First-principles data

We ran an optimally tuned hybrid (PBE-based, with a spin-orbit correction) on Ag3 P1 S4 (No. 31) and found that its min. direct gap minus E_g (optimally tuned hybrid DFT) is 0.02 eV.

We ran r2SCAN+rVV10 on Bi16 Se3 (No. 166) and found that its elastic shear modulus is 18 GPa and its Young modulus is 46 GPa.

When Sb1 Se7 Sn4 (No. 8) is calculated with r2SCAN+rVV10, the B_0 is 34 GPa.

When CuAu-I ordered InGaAs2 (P-4m2) is calculated with HSE06, the phonon thermal conductivity in the direction of highest conductivity at 300 K from HSE06 Boltzmann transport calculations is 23.39 W/m-K.

We ran HSE06, of the electrons alone, at long wavelengths on Pb1 Pr2 Se4 (No. 122) and found that its refractive index anisotropy (Δn) is 0.081 and its refraction index is 3.114.

When Al3 N1 Zr3 (No. 227) is calculated with r2SCAN, the formation energy per atom is -0.94 eV/atom.

We ran HSE06, with r2SCAN's spin-orbit correction on Rb2 S5 (No. 19) and found that its theoretical bandgap of the photodiode absorber is 2.72 eV.

When Al1 Fe6 Ge1(112) (No. 123) is calculated with r2SCAN, the specific surface energy is 1.91 J/m2.

When orthorhombic YMnO3 (No. 62) is calculated with r2SCAN+U, the formation energy per atom is -3.04 eV/atom.

We ran HSE06 on Bi3 Ca5 O1 (No. 63) and found that its theoretical bandgap is 0.00 eV.

We ran r2SCAN+rVV10 on hexagonal K3Bi (No. 194) and found that its theoretical minimum direct energy gap is 0.45 eV.

We ran HSE06, on the structure from r2SCAN0 on Cu1 O8 W2 Y1 (No. 13) and found that its ion-clamped dielectric constant from the HSE06 hybrid functional is 4.63.

We ran HSE06, intrinsic part, bands filled at 300 K on W2NiB2 (Immm) and found that its HSE06 SHC is -1658 ħ/e S/cm and its SHC for spin along the spin-current direction (HSE06) is 387 ħ/e S/cm.

We ran r2SCAN+rVV10 on antiperovskite Ba3SnO (remark: only rough, in a semimetal) and found that its second-largest principal plasma energy ħω_p as a fraction of the largest is 1.

We ran r2SCAN on Ni1 Sn1 Th1(100) (No. 216) (treated as non-magnetic) (remark: may be polar) and found that its specific surface energy is 1.32 J/m2.

We ran Boltzmann equation in r2SCAN+U on pseudobrookite Sc2TiO5 (temperature: 300) and found that its orientation-averaged phonon thermal conductivity at T = 300 K from r²SCAN+U Boltzmann transport calculations is 10.09 W/m-K, its minimum over directions of the lattice thermal conductivity κ_l at 300 K from Boltzmann transport using r2SCAN with a Hubbard U correction is 8.85 W/m-K, its κ_L,max/κ_L,min at 300 K from the r²SCAN+U phonon BTE is 1.24, its mean phonon Γ/ω at 300 K (r2SCAN+U BTE) is 2.36 % and its off-diagonal share of the phonon thermal conductivity at 300 K in an r2SCAN+U BTE calculation is 6.71 %.

We ran r2SCAN on Sb3 Zr2 (No. 148) and found that its crystallographic density D_x is 6.39 g/cm³, its ΔE vs. competing phases is 226 meV/atom, its cohesive energy E_c is 4.29 eV/atom and its electronic DOS g(E_F) is 0.51 per eV per atom.

When NaCl-type HfC is calculated with the Boltzmann equation for a metal (r2SCAN, scaled by Ziman's formula, with PBEsol's spin-orbit correction), the ρ_ph(77 K) from Ziman's formula (r2SCAN, with any SOC correction) is 1.09 μΩ cm.

When the (102) surface of AgCd2AlTe4 (I-4) is calculated with r2SCAN+rVV10, the specific surface energy is 0.41 J/m2.

We ran r2SCAN, harmonic on C2 Ti1 V2 (No. 71) (element: C) and found that its lowest zone-centre optical mode frequency calculated with r2SCAN (negative if imaginary) is 223 cm⁻¹, its r2SCAN wavenumber of the highest optical mode at Γ excluding the non-analytical term is 694 cm⁻¹, its DFT (r2SCAN) frequency of the lowest-lying period-doubling lattice mode (imaginary taken as negative) is 91 cm⁻¹, its max. imag. phonon freq. (r2SCAN, listed as negative, 0 if none) is 0 cm⁻¹, its maximum phonon frequency (r2SCAN) is 719 cm⁻¹ and its phonon DOS centroid (r2SCAN) is 429 cm⁻¹.

When As1 Cu1 Ga2 Te2 (No. 119) is calculated with r2SCAN+rVV10, the κ_lat along the a axis at 300 K from the phonon Boltzmann equation in r2SCAN is 15.93 W/m-K, the κ_lat,b (300 K, BTE, r2SCAN) is 15.93 W/m-K, the κ_L,c(300 K) from DFT (r2SCAN) + phonon BTE is 9.78 W/m-K, the phonon MFP at 50% of cumulative κ_L at 300 K from the Boltzmann transport equation with r2SCAN is 108.9 nm, the κ_L (avg., isotopically pure, 300 K, r2SCAN-BTE) is 14.27 W/m-K and the fractional four-phonon contribution to the inverse lifetime of heat-carrying phonons at 300 K from Boltzmann transport theory at the r2SCAN level is 14.4 %.

We ran r2SCAN on Ac1 Hf2 N3 (No. 164) and found that its net spin moment is 0.00 μ_B/atom.

We ran derived from first-order quasi-harmonic phonons in HSE06 (with r2SCAN's k-mesh correction) on Al2 O1 Ti3 (No. 213) and found that its thermoelastic relaxation strength Δ_TE (HSE06, T = 300 K) is 12.48 parts per thousand.

We ran r2SCAN+U on K1 O3 (No. 140) and found that its elastic shear modulus is 11 GPa and its Young modulus is 28 GPa.